First-principles data

Formula & Case & Functional & Remark & Transition-state energy relative to the gas-phase reactant [eV] \\
\hline
SiH$_4$(ads) → SiH$_3$(ads) + H(ads) on Si-terminated NbSi$_2$(10$\bar{1}$2), CH$_3$-precovered at 7.8 nm⁻² & surface cell area 1.53 nm² & r2SCAN+rVV10//rev-vdW-DF2 & the same calculation in rev-vdW-DF2 missed its lab check on clean surfaces' barriers; the surface itself rearranges; the layer rearranges into a higher form than its reference, and a lower one may exist; may include a further rebuilding of the surface; any barrier to entering the layer is left out & -0.24 \\
reaction Co(tmeda)Cl2* → CoCl2* + tmeda* on Co/Si-terminated CoSi(100) precovered with 20.5 Co per nm² & 1.56 nm² cell, tmeda: tetramethylethylenediamine & rev-vdW-DF2 & this method missed its lab check on clean surfaces' barriers; only an estimate, as no saddle converged & -3.05 \\
loss of one I atom from adsorbed CH$_3$CH$_2$I to the Mo(110) surface, leaving C$_2$H$_5$* and I*, at a C$_6$H$_6$ precoverage of 1.7 per nm² & surface cell area 1.75 nm² & rev-vdW-DF2 & this method missed its lab check on clean surfaces' barriers; any barrier to entering the layer is left out; further bonds break past the saddle & -1.30 \\
the reaction RuCp2* → Ru(Cp)* + (Cp)* on Ru(10-15) precovered with 8.9 CO per nm² & 1.69 nm² cell & RPBE//rev-vdW-DF2 & the saddle has no imaginary mode on a rigid slab; any barrier to entering the layer is left out & 3.91 \\